Simulation summary

bare Ru(0001) vs. methylated a-SiO2 as a SiOCH model (2.8 nm⁻² Si-CH3, 1.4 nm⁻² OH), initial uptake of (2,4-dimethylpentadienyl)(ethylcyclopentadienyl)ruthenium after the inhibitor acetic acid (100 Pa; a layer with a one-molecule gap in each cell wherever it stays, which leaves SiOCH with none), 10 Pa precursor partial pressure | transition-state theory on optB88-vdW//r2SCAN+rVV10 (no better than guessing on published processes) (remark: r2SCAN+rVV10 missed its lab check on sticking probabilities; first steps on ideal surfaces, not a film's selectivity; one patch of a glass that a learned potential made; the slab may have a lower form; this approach missed its lab check on selectivity; uptake on Ru(0001) is rough; uptake on SiOCH may be too low) | log10 of the uptake rate on Ru(0001) over that on SiOCH (250 °C) -6.6 | log10 of the uptake rate on Ru(0001) over that on SiOCH (350 °C) -5.9